| Crystal | Space group | Case | Theory | Remark | Result |
|---|---|---|---|---|---|
| monoclinic HfO2 | P21/c | C incorporated on the O sublattice, S = 1/2 center of charge +1 and roughly C1 symmetry, on the O site coordinated by 3 Hf at 2.08 Å on average | r2SCAN on HSE06 geometries | - | spin population summed over all C atoms 0.72 electrons; spin population summed over all Hf atoms 0.06 electrons; spin population summed over all O atoms 0.22 electrons |
| *CH3CNCH → *CH2CNCH + *H on the Al/Ir-terminated IrAl(110) facet | - | - | optB88-vdW//rev-vdW-DF2 | the same calculation in rev-vdW-DF2 missed its lab check | ETS − EIS, with the adsorbed reactant as initial state 1.22 eV |
| gaseous tBuCOOH | - | name: pivalic acid | PBE0-D3(BJ)//ωB97X-D3(BJ) | - | ionization energy without geometry relaxation 10.05 eV; IE_ad 9.61 eV |
| Pb5Rh4 | Fmmm | crystal structure from r²SCAN, cell edges a, b, c in order of increasing length | PBEsol | - | areal ballistic conductance for transport normal to the (001) plane 0.344 ×10¹⁵ S/m²; areal ballistic conductance for transport normal to the (100) plane 0.244 ×10¹⁵ S/m²; areal ballistic conductance for transport normal to the (010) plane 0.224 ×10¹⁵ S/m²; areal ballistic conductance for transport normal to the (110) plane 0.247 ×10¹⁵ S/m²; areal ballistic conductance for transport normal to the (101) plane 0.250 ×10¹⁵ S/m²; areal ballistic conductance for transport normal to the (011) plane 0.253 ×10¹⁵ S/m² |
| F-adsorbed Cu(111) (θ = 4.6 F/nm², initially adsorbate-free surface) | - | reaction F(g) → F(surface), 0.66 nm² surface cell | rev-vdW-DF2//r2SCAN+rVV10 | r2SCAN+rVV10 missed its lab check | coverage-averaged reaction energy, 0 → this coverage -3.98 eV |
| CHCHCCH* → C2H2* + CHC* over the Si-terminated (011) facet of IrSi (b < a < c) | - | - | harmonic transition-state theory on RPBE//rev-vdW-DF2 | - | lg(k_fwd/s⁻¹) at 200 °C -11.5; lg(k_fwd/s⁻¹) at 300 °C -7.1; lg(k_fwd/s⁻¹) at 400 °C -4.0; log10 of the site-normalized backward rate constant in s⁻¹ at unit coverages, 300 °C 1.4 |
| layered hexagonal phase of AlN with an yttrium cation fraction of 16.7%, constrained to stay flat | - | epitaxial constraint: wurtzite-phase (0001), biaxial strain -1%, single quasirandom configuration, Al40Y8N48 | HSE06 on r2SCAN+rVV10 geometries | this method missed its lab check | calculated band gap (counting any defect levels) 3.4 eV |
| Al(CH3)3Cl_ads on ruthenium (0001) | - | - | r2SCAN+rVV10//rev-vdW-DF2 | the same calculation in rev-vdW-DF2 missed its lab check; a bond is so stretched that an adsorbate may be little more than its pieces; some starts fell apart, so it may be short-lived | energy of formation from Al(s), CH4(g), HCl(g) and H2(g) -2.28 eV |